Al$_{2}$PtPd$_{2}$IrTi$_{2}$ in P-4m2
functional: r²SCAN
B$_{0}$: 199 GPa

Pt$_{3}$FeCa$_{2}$Si$_{4}$ in P-4m2
functional: r²SCAN
normalized volume derivative of the magnetic moment, (V/M)(dM/dV): 1.31
hydrostatic bulk modulus: 126 GPa

Y5CuAl4 in P4/mmm
functional: r²SCAN
mean net atomic charge of Y from Bader analysis: 1.39 e
mean net atomic charge of Cu from Bader analysis: -1.49 e
mean net atomic charge of Al from Bader analysis: -1.36 e

C$_{2}$H$_{8}$CoMoN$_{2}$O$_{4}$ in P2$_{1}$/c
functional: HSE
theoretical E$_{g}$ (direct): 3.83 eV

ZnSbN in Cm
functional: r2SCAN+rVV10
λ at the reflectance dip: 490 nm
reflectance at the dip minimum: 28 %

Cr$_{2}$MoV$_{2}$ in R-3m
functional: r²SCAN
cell volume per atom: 12.9 Å^3/atom

Rh₃MnY₂Ge₄ in P4̄m2, No. 115
functional: r²SCAN
cell volume per atom: 17.8 Å^3/atom

AlZnCu$_{2}$S$_{4}$ in I-42m
functional: r²SCAN
DOS at the Fermi level: 0.52 per eV per atom

MnSnSb in Fmmm
functional: r²SCAN
Bader volume averaged over Mn sites: 13.8 Å³
Bader volume averaged over Sn sites: 24.7 Å³
Bader volume averaged over Sb sites: 26.4 Å³

HfCoRbS$_{3}$ in P2$_{1}$/m
functional: r²SCAN
Bader volume averaged over Rb sites: 26.8 Å³
Bader volume averaged over Co sites: 12.4 Å³
Bader volume averaged over Hf sites: 12.3 Å³
Bader volume averaged over S sites: 28.1 Å³

Ag6Br5F in P3m1
functional: r2SCAN+rVV10 shifted to the HSE06 gap
n$_{⊥c}$ (λ = 589 nm): 2.11
refractive index n in the crystallographic c direction at λ = 589 nm: 2.32

K3AcPu2O9 in C2
functional: r2SCAN+U
theoretical band gap E$_{g}$: 1.39 eV

Zn$_{2}$GeF$_{8}$ in C2/m
functional: r2SCAN + SOC
spin splitting of the valence band: 0.00 meV
k-linear spin-splitting coefficient of the valence band: 0.00 eV Å
spin splitting Δ$_{CB}$: 0.00 meV
SOC-induced spin-splitting parameter α (conduction band): 0.00 eV Å

Sc$_{6}$NiSe$_{5}$ in C2/m
functional: r²SCAN
11 component of the elastic stiffness tensor in Voigt notation: 136 GPa
12 component of the elastic stiffness tensor in Voigt notation: 36.3 GPa
13 component of the elastic stiffness tensor in Voigt notation: 41.2 GPa
22 component of the elastic stiffness tensor in Voigt notation: 139 GPa
23 component of the elastic stiffness tensor in Voigt notation: 42.7 GPa
33 component of the elastic stiffness tensor in Voigt notation: 131 GPa

C$_{9}$H$_{8}$N$_{2}$O in P2$_{1}$
functional: r2SCAN+rVV10
hole effective mass at 6° from the a axis: 2.6 m₀
m$_{h}$ at 6° to the (001) plane normal: 10 m₀
hole mass along the b-axis: 14 m₀

MoHf$_{6}$Sb$_{2}$ in P-62m
functional: r²SCAN
interband ε$_{2}$ at 3 eV: 15
interband ε$_{2}$ at 5 eV: 10